Calculated properties

PBE run on dhcp Al (No. 194) (remark: without LO-TO splitting) finished: highest phonon wavenumber at q = 0 (without LO–TO splitting) = 314 cm⁻¹
PBE+D3(BJ) run on 1T-HfSe2 (remark: without LO-TO splitting) finished: highest phonon wavenumber at q = 0 (without LO–TO splitting) = 219 cm⁻¹